Computed values

| Crystal | Space group | System | Theory | Remark | Result |
|---|---|---|---|---|---|
| the gas-phase ligand exchange Mo(CH2CHCH2)Cp(CO)2 + Zn(C2H5)2 → Mo(C2H5)Cp(CO)2 + Zn(CH2CHCH2)(C2H5) | - | - | ωB97M-V//ωB97X-D3(BJ) | not checked against measurements | transition-state enthalpy at 298 K (relative to the separated reactants, singlet path, step 2 of 2) 107.8 kJ/mol |
| NiSi | Pnma | randomly placed Si atoms on Ni sites, 3.1 per 100 lattice sites, or 6% of the Ni sites | GGA-PBEsol | a cell changed shape, which a film might not allow | root-mean-square displacement of the atoms from their lattice sites 0.10 Å; largest principal strain against the perfect crystal at equal volume (in any cell, uncertain by up to 2 points) 3.1 % |
| He + I system (two neutral atoms in free space) | - | lowest state found, E(AB) − E(A) − E(B) | scalar-relativistic r2SCAN | not checked against measurements | interaction energy (0.35 Å apart) 641.9 eV; interaction energy (0.4 Å apart) 461.9 eV; interaction energy (0.45 Å apart) 344.0 eV; interaction energy (0.5 Å apart) 262.7 eV; interaction energy (0.6 Å apart) 160.1 eV; interaction energy (0.7 Å apart) 99.69 eV |
| wurtzite GaN | P63mc | interstitial Fe, charge +1, spin 3/2, about C3v symmetry, nucleus: N with 4 Ga at 1.95 to 2.00 Å, 2.47 Å from the atom with the most spin, mean of 3 alike | HSE | - | isotropic ¹⁴N hyperfine coupling a 5.35 MHz; axial ¹⁴N hyperfine coupling b (A∥ = a + 2b) 0.77 MHz; quadrupole coupling eQVzz/h of ¹⁴N -0.34 MHz; field-gradient asymmetry η 0.14; net spin on the atom (in its Voronoi cell) 0.028 electrons; net s spin on the atom (in its PAW sphere) 0.005 electrons |
| low-density amorphous InGaZnO₄ (5.53 g/cm³) | - | In atom (neighbours O at 2.07, 2.08, 2.14, 2.17, 2.28 and 2.35 Å; nearest metal Zn at 2.90 Å; 3.81 Å from the defect) at interstitial H (charge 0; as H on metal; nearest metals Zn at 1.8 Å, In at 2.2 Å, In at 3.0 Å, Zn at 3.1 Å and Zn at 3.3 Å) | HSE06 on r2SCAN geometries | a learned potential made the glass; the structure isn't a minimum in HSE06; this method's Ga and In couplings were 30 to 70% too small in two measured radicals; the isotropic part lacks core polarization; this form is never the stable one in HSE06 | isotropic ¹¹⁵In hyperfine coupling -56.1 MHz; principal ¹¹⁵In hyperfine value (smallest in size) -53.9 MHz; principal ¹¹⁵In hyperfine value (middle in size) -57.0 MHz; principal ¹¹⁵In hyperfine value (largest in size) -57.4 MHz |
| the reaction Mo(CH2CHCH2)Cp(CO)2* + H* → MoCp(CO)2* + CH3CHCH2* on Mo(110) | - | - | optB88-vdW//rev-vdW-DF2 | the same calculation in rev-vdW-DF2 missed its lab check; only an estimate, as no saddle converged | activation barrier from the separately adsorbed reactants 1.60 eV |
| clean (110) surface of tungsten | - | reaction SiMe2Cl2 → SiC2H6* + Cl* + Cl* (SiMe2Cl2 = dichlorodimethylsilane), lateral cell area 1.13 nm², under 10 Pa of gas | transition-state theory on optB88-vdW//r2SCAN+rVV10 | r2SCAN+rVV10 missed its lab check on sticking probabilities; with estimated vibrations | log10 of the rate constant of the reaction from the adsorbed state in s⁻¹ (250 °C) 8.0 |
| adsorbate-free α-Al₂O₃(0001) | - | ordered monolayer of the amine C12H27N (R-NH2 → RNH2*, R = dodecyl), molecules packed at 5.11 per nm², 1 to a cell | optB88-vdW on rev-vdW-DF2 geometries | not checked against measurements | reaction energy per molecule (from the uncoated surface and the gas, negative if favourable) -2.83 eV |